When the (1 0 1) facet of TiSi (titanium silicide) (Pnma, no. 62) (outer planes as cut: TiSi/Si/Si/Si at depths of 0.0/0.4/1.2/1.5 Å, axes: 6.5 × 3.6 × 5.0 Å) is calculated with optB88-vdW//rev-vdW-DF2 (remark: not checked against measurements), the γ_surf (at mid-range chemical potentials) is 1.8 J m-2.

When a free-standing (001) film of 6 cation layers cut from θ (C2/m) Al2O3 (indexed on a 11.8 × 2.9 × 5.6 Å cell, 2×1 cell, with 1 NH3 taken up on each face per 34 Å² cell) is calculated with PBEsol on r2SCAN+rVV10 geometries (remark: not checked against measurements), the γ_surf (mean of both faces, relative to the crystal and free NH3 at 0 K) is 1.0 J m-2, the energy relative to bulk corundum (α phase, R-3c) and isolated NH3 at 0 K is 281.1 meV per cation, the energy of the crystal that it was cut from relative to the bulk α (corundum, R-3c) phase is 94.7 meV per cation and the [E(slab + n NH3) − E(bare slab) − n E(NH3)]/n is -2.782 eV.

We ran LDA on r2SCAN+rVV10 geometries on an unsupported 5-cation-layer Hf0.5Zr0.5O2 (-111) slab cleaved from the monoclinic P21/c phase (Hf and Zr in alternate planes, with 4 × (O replaced by NH) on each face per 44 Å² cell) (remark: not checked against measurements) and found that its γ_surf (mean of both faces, relative to the crystal and free NH3 and H2O at 0 K) is 2.9 J m-2, its energy with respect to the bulk monoclinic (P21/c) phase and isolated NH3 and H2O molecules at 0 K is 784.5 meV per cation and its ΔE_rxn of the bare slab with NH3, evolving H2O, per O exchanged for NH (negative if exothermic) is 1.041 eV.

When a Pca2_1 HfO2 (010) slab in vacuum (3 cation layers) (polar axis c, bare) is calculated with one-shot HSE06 on r2SCAN+rVV10 orbitals and geometries (remark: not checked against measurements; it may have no barrier to the lower form; only metastable), the γ_surf (mean of both faces) is 2.3 J m-2 and the energy with respect to the bulk monoclinic (P21/c) phase is 1315.2 meV per cation.

We ran r2SCAN on r2SCAN+rVV10 geometries on the 18-cation-layer unsupported (110) slab of anatase TiO2 (space group I41/amd) (bare) (remark: not checked against measurements) and found that its γ_surf (mean of both faces) is 1.3 J m-2 and its vacuum-level difference ΔE_vac between the two sides (absolute value) is 0.00 eV.

We ran optB88-vdW//rev-vdW-DF2 on the (2 0 1) facet of intermetallic CuAl (C2/m, no. 12) (outer planes as cut: AlCu/Al/Al/Al2Cu at depths of 0.0/0.1/0.8/1.6 Å, axes: 12.1 × 4.1 × 6.9 Å) (remark: not checked against measurements) and found that its γ_surf (at mid-range chemical potentials) is 1.6 J m-2.

We ran optB88-vdW//rev-vdW-DF2 on the (110) surface of NbAl3 (I4/mmm) (outer planes as cut: AlNb/Al2/AlNb/Al2 at depths of 0.0/1.4/2.7/4.1 Å, axes: 3.8 × 3.8 × 8.6 Å) (remark: not checked against measurements) and found that its γ_surf (at mid-range chemical potentials) is 2.6 J m-2.

We ran LDA on r2SCAN+rVV10 geometries on a free-standing (110) film of 6 cation layers cut from tetragonal (P42/nmc) ZrO2 (indexed on a 3.6 × 3.6 × 5.2 Å cell, with 3 H2O taken up on each face per 26 Å² cell) (remark: the same calculation in r2SCAN+rVV10 missed its lab check) and found that its γ_surf (mean of both faces, relative to the crystal and free H2O at 0 K) is -1.1 J m-2 and its [E(slab + n H2O) − E(bare slab) − n E(H2O)]/n is -1.802 eV.

When the (0 0 1) facet of ZrSi2 (zirconium silicide) (Cmcm, no. 63) (axes: 3.7 × 14.8 × 3.7 Å) is calculated with RPBE//rev-vdW-DF2 (remark: not checked against measurements), the γ_surf is 1.3 J m-2.

We ran DFT (PBEsol) on the (2 2 1) facet of intermetallic Al3Sc (L12 structure, unreconstructed, vicinal to (111), lowest-energy edge termination in PBEsol at midway chemical potentials, whose least coordinated atom is Sc with 7 neighbours, with 0.33 more Sc atoms per period than the crystal and its terraces would have) (remark: not checked against measurements) and found that its γ_surf (chemical potentials midway between the pure elements' limits) is 1.6 J m-2.

We ran optB88-vdW//rev-vdW-DF2 on the (10-10) facet of NbSi2 (niobium silicide) (P6422, no. 181) (outer planes as cut: Nb2/Si/Si2/Nb at depths of 0.0/0.8/1.4/2.1 Å) (remark: not checked against measurements) and found that its γ_surf (at mid-range chemical potentials) is 3.0 J m-2.

We ran r2SCAN+rVV10//rev-vdW-DF2 on the (2 2 1) facet of intermetallic PtAl2 (Fm-3m, no. 225) (outer planes as cut: Pt/Al2/Pt/Al2 at depths of 0.0/0.5/1.0/1.5 Å) (remark: not checked against measurements) and found that its γ_surf (at mid-range chemical potentials) is 1.9 J m-2.